Calculated properties

Ca2Al3Sn in Cm; r²SCAN, for the best-conducting or the mean polarisation (remark: above a zero of ε1 at 0.97 eV that is too damped to count); energy of the lowest plasmon for the best-conducting or the mean polarisation: 12.97 eV